| Compound | System | Functional | Remark | Result |
|---|---|---|---|---|
| amorphous InGaZnO4 of low density (5.24 g/cm³) | O atom (bonded to 1 In, 2 Ga and 1 Zn; to 2 Ga and 1 Zn without the defect; 3.90 Å from the defect) at interstitial H (charge -1; as a hydroxyl; nearest metals In at 2.6 Å, Zn at 2.6 Å, Ga at 3.0 Å, Ga at 3.0 Å and Ga at 3.1 Å) | DFT-r2SCAN | such values missed their lab check; a learned potential made the glass; metals trap two of the electrons, and in HSE06 such forms are almost never as stable as charge +1 | oxygen-17 quadrupolar coupling C_Q 3.77 MHz; η$_Q$ 0.58 |
| amorphous In-Ga-Zn-O (In:Ga:Zn = 10:1:1) | O atom (bonded to 3 In and 1 Zn at 2.04 to 2.24 Å), non-defective cell, melt-quench realization 4 | r2SCAN with semicore states | such values missed their lab check; a learned potential made the glass; the sign means little, as η is near 1 | oxygen-17 quadrupolar coupling C_Q -1.84 MHz |